Computed values

r²SCAN+rVV10 run on La substituting for Hf at the 180° domain wall on (010) in ferroelectric orthorhombic (Pca2_1) HfO2, with the tetragonal pattern reversed and the polar layers in register, which is locally Pbca, at -2% biaxial strain across the polar axis, charge -1, defect at (0, 0, 0) of the non-polar parent's cell, one defect per 52 Å² of wall, wall moving with oxygen crossing the cation plane (remark: not checked against measurements; uncorrected for its images' field, which can attract the wall) finished: barrier for the wall to step through the defect (easier direction) = 0.700 eV, barrier for the wall to step through the defect (harder direction) = 0.819 eV, highest overall climb for the wall to pass the defect (easier direction) = 0.906 eV, highest overall climb for the wall to pass the defect (harder direction) = 0.976 eV
PBEsol on r²SCAN+rVV10 geometries run on Y substituting for Hf at the 180° domain wall on (010) in ferroelectric orthorhombic (Pca2_1) HfO2, with the tetragonal pattern reversed and the polar layers in register, which is locally Pbca, at -2% biaxial strain across the polar axis, charge -1, defect at (0, 0, 0) of the non-polar parent's cell, one defect per 52 Å² of wall, wall moving with oxygen crossing the cation plane (remark: not checked against measurements; uncorrected for its images' field, which can attract the wall) finished: barrier for the wall to step through the defect (easier direction) = 0.801 eV, barrier for the wall to step through the defect (harder direction) = 0.862 eV, highest overall climb for the wall to pass the defect (easier direction) = 0.829 eV, highest overall climb for the wall to pass the defect (harder direction) = 0.862 eV